Simulation summary

Task: estimate the r²SCAN result for V_O–2H complex near the interface of a-SiO2 on a-InGaZnO4 (within non-crystalline InGaZnO4, 2.2 Å from interface no. 1) (remark: one site in one model; shallow levels aren't counted; the passivant doesn't stay bonded at the defect; includes a wider rearrangement of the stack).
Answer: q for E_VBM ≤ E_F ≤ E_CBM in a-InGaZnO4 4 e

Q: What does HSE06 give for O vacancy with added Cl near the amorphous Al2O3/amorphous InGaZnO4 interface (within non-crystalline Al2O3, 0.6 Å from interface no. 1) (remark: one site in one model; shallow levels aren't counted)?
A: The q for E_VBM ≤ E_F ≤ E_CBM in a-InGaZnO4 is 1 e.